Simulation summary

Task: estimate the DFT-r2SCAN result for Ti₄GeB₂N₂(101̄0) (space group P6̄m2).
Answer: surface energy 2.08 J/m2

Q: What does DFT-r2SCAN give for the (01-13) surface of Li5BaYHgSb4 (space group P3m1) (remark: may be polar)?
A: The surface energy is 0.51 J/m2.

Task: estimate the DFT-r2SCAN result for WSb₆O₁₂(112̄0) (space group R3̄).
Answer: surface energy 0.10 J/m2

Task: estimate the DFT-r2SCAN result for Ag₂AuGe₂Si₃P₆(111) (space group I4̄2m) (remark: may be polar).
Answer: surface energy 1.02 J/m2

Q: What does r2SCAN+rVV10 give for the (40-1) surface of PbAs2Po4 (space group C2/m)?
A: The surface energy is 0.36 J/m2.

Q: What does DFT-r2SCAN give for the (114) surface of Rb3KLi2Fe2F12 (space group P4/nmm)?
A: The surface energy is 0.45 J/m2.

Task: estimate the r2SCAN+D4 result for BiScTe₃(221̄) (space group C2/c).
Answer: surface energy 0.33 J/m2

Task: estimate the DFT-r2SCAN result for LiNiSi(101) (space group Pnma) (non-spin-polarized).
Answer: surface energy 1.01 J/m2